DFT results

1. bare, unpassivated (0001) surface of the α polymorph of Al2O3, surface Al atom (bonded to 5 O; 1.5 Å below the adsorbate-free surface's top heavy atom) beside reacted SiMe3(OH) (split into C2H7OSi (on Al and O) and CH3 (on Al)), areal coverage of 0.73 per square nanometer: r2SCAN ΔSCF on r2SCAN+rVV10 geometries (remark: its lab check passed, but had no case like this; its calibration, in a metal, may not carry over; other products may be lower) Al 2p3/2 BE (vs. E_vac of the adsorbate-free surface, one-point calibration to experiment) 78.93 eV
2. pristine RuAl(110), surface Al atom (bonded to 6 Ru and 4 Al, and to Ru of the adsorbate; level with the adsorbate-free surface's top heavy atom; one of 2 alike) beside reacted Ru(EtCp)2 (split into C14H17Ru (on Al and Ru) and H (on Ru)), areal coverage of 1.00 per square nanometer: RPBE ΔSCF on r2SCAN+rVV10 geometries (remark: its lab check passed, but had no case like this; its calibration, in a metal, may not carry over; other products may be lower) Al 2p3/2 binding energy (referenced to the Fermi level, calibrated to one measured line) 72.14 eV
3. pristine NiAl(110), Al atom (bonded to H and N, and to 2 Ni of the surface) of intact adsorbed AlH3(NMe3), areal coverage of 1.08 per square nanometer: PBEsol ΔSCF on r2SCAN+rVV10 geometries (remark: its lab check passed, but had no case like this; its calibration, in a metal, may not carry over) Al 2p3/2 binding energy (referenced to the Fermi level, calibrated to one measured line) 73.17 eV
4. bare AlN(10-10), surface Al atom (bonded to 3 N, and to C of the adsorbate; 0.1 Å below the adsorbate-free surface's top heavy atom) beside the adsorbed product of the step SiMe3(NMe2) → SiMe3* + NMe2*, coverage 1.08 per nm²: HSE06 ΔSCF on r2SCAN+rVV10 geometries (remark: its lab check passed, but had no case like this; its calibration, in a metal, may not carry over; the product may have lower forms) Al 2p3/2 BE (vs. E_vac of the adsorbate-free surface, one-point calibration to experiment) 78.11 eV
5. NH2- and NH-covered beta-phase Si3N4(0001) (6.0 and 6.0 per nm², respectively), Al atom (in C3H9AlNO; bonded to O and N, and to 3 N of the surface) of the adsorbed product of the step N-AlMe(OiPr)* + NH3 → N-Al(NH2)(OiPr)* + CH4 (earlier: AlMe2(OiPr) monomer binds at N-H and loses Me as CH4), areal coverage of 0.67 per square nanometer: r2SCAN ΔSCF on r2SCAN+rVV10 geometries (remark: its lab check passed, but had no case like this; its calibration, in a metal, may not carry over; the product may have lower forms) Al 2p3/2 BE (vs. E_vac of the adsorbate-free surface, one-point calibration to experiment) 77.48 eV
6. adsorbate-free Al(111), surface Al atom (bonded to 6 Al, and to Cl of the adsorbate; 0.3 Å above the adsorbate-free surface's top heavy atom) beside the adsorbed product of the step MoCl5 → MoCl4* + Cl*, areal coverage of 0.91 per square nanometer: r2SCAN ΔSCF on r2SCAN+rVV10 geometries (remark: its lab check passed, but had no case like this; the product may have lower forms) Al 2p3/2 binding energy (referenced to the Fermi level, calibrated to one measured line) 73.00 eV, Al 2p3/2 relative binding energy (substrate line set to zero) 0.35 eV, initial-state component of the Al 2p3/2 binding energy shift with respect to the substrate line 0.24 eV, ΔBE_final(Al 2p3/2) vs. substrate peak 0.11 eV
7. Si(100)-(2×1) with two Cl atoms per dimer, one at each end, Al atom (in CH3AlCl; bonded to C and Cl, and to Cl of the surface) of reacted AlMe2Cl (split into CH3AlCl2 (with Cl from the slab, with no bond to the surface) and CH3 (on Si)), areal coverage of 0.85 per square nanometer: HSE06 ΔSCF on r2SCAN+rVV10 geometries (remark: its lab check passed, but had no case like this; its calibration, in a metal, may not carry over; other products may be lower) Al 2p3/2 BE (vs. E_vac of the adsorbate-free surface, one-point calibration to experiment) 80.32 eV
8. pristine TiN(100), Al atom (bonded to 3 C, and to N of the surface) of intact adsorbed AlMe3, areal coverage of 0.86 per square nanometer: PBEsol ΔSCF on r2SCAN+rVV10 geometries (remark: its lab check passed, but had no case like this; its calibration, in a metal, may not carry over) Al 2p3/2 binding energy (referenced to the Fermi level, calibrated to one measured line) 73.25 eV